DFT results

With r2SCAN meta-GGA, we obtain for Pd5Si2 [C2/c] a clean-limit coherence length (r2SCAN) of 4069 nm, a clean-limit London penetration depth (r2SCAN) of 60 nm, a twice the first moment of the Eliashberg function α²F(ω) in r2SCAN of 116 meV² and an ω_ln of 9.9 meV.
Calculations on La₄Pb₂Cl₃ [P3̄m1] with r2SCAN meta-GGA yield a clean-limit coherence length (r2SCAN) of 1012 nm, a clean-limit London penetration depth (r2SCAN) of 131 nm, a twice the first moment of the Eliashberg function α²F(ω) in r2SCAN of 56 meV² and a logarithmic average phonon frequency ω_log in r2SCAN of 9.4 meV.